{"compound": "silicon ditelluride (SiTe₂)", "space_group": "#14", "method": "r²SCAN", "E_form [eV atom⁻¹]": -0.10}
{"compound": "Pd₅Au₂O₈", "space_group": "#21", "method": "r²SCAN", "volumetric mass density [g/cc]": 8.81, "cohesive energy of the solid [eV atom⁻¹]": 3.73, "total DOS at the Fermi energy [per eV per atom]": 0.073}
{"compound": "HgCd₃Sb₃As₂P₃", "space_group": "#1", "method": "phonons at Γ and the response to a field (r2SCAN)", "total (electronic + ionic) dielectric constant passed to AMSET": 21.6, "effective POP energy [meV]": 11}
{"compound": "NaIrSe₂(0001) slab", "space_group": "#166", "method": "r2SCAN+rVV10", "ionization potential [eV]": 2.23}
{"compound": "W₂MoO₇F₂", "space_group": "#5", "method": "r²SCAN", "magnetization M [μB per atom]": 0.00}
{"compound": "delafossite CuCoO₂", "space_group": "#166", "system": "no spin", "method": "r2SCAN+U", "E_form [eV atom⁻¹]": -1.05}
{"compound": "4H-silicon carbide", "method": "r2SCAN+rVV10", "rigidity modulus [GPa]": 202, "Young modulus [GPa]": 469, "experiment": "Young's modulus = 480 GPa (4H, single crystal, 298 K, p-type layer, doubly-clamped beams, resonant beam frequency); SiC (phase not stated): shear modulus = 179 GPa (ceramic, 293 K, sintered)"}
{"compound": "Mo3Sb2Te3", "space_group": "C2/m", "method": "HSE06, intrinsic part, bands filled at 300 K", "HSE06 SHC [ħ/e S/cm]": -7, "HSE06 spin Hall conductivity with spin polarization parallel to the spin current [ħ/e S/cm]": 20}